We ran r2SCAN+SOC on conduction-band electrons in trigonal Ba3MgSi2O8 (space group P-3) and found that its S at carrier concentration 1e+18 cm⁻³ and T = 900 K is -712 μV/K, its S at carrier concentration 1e+19 cm⁻³ and T = 900 K is -514 μV/K, its S at carrier concentration 1e+20 cm⁻³ and T = 900 K is -316 μV/K and its S at carrier concentration 1e+21 cm⁻³ and T = 900 K is -126 μV/K.
When electrons in Sc2(SO4)3 (space group R-3c) is calculated with r2SCAN+SOC (remark: The electrons are so heavy that they may hop rather than move in bands, which the calculation assumes), the S at carrier concentration 1e+18 cm⁻³ and T = 900 K is -878 μV/K, the S at carrier concentration 1e+19 cm⁻³ and T = 900 K is -680 μV/K, the S at carrier concentration 1e+20 cm⁻³ and T = 900 K is -482 μV/K and the S at carrier concentration 1e+21 cm⁻³ and T = 900 K is -285 μV/K.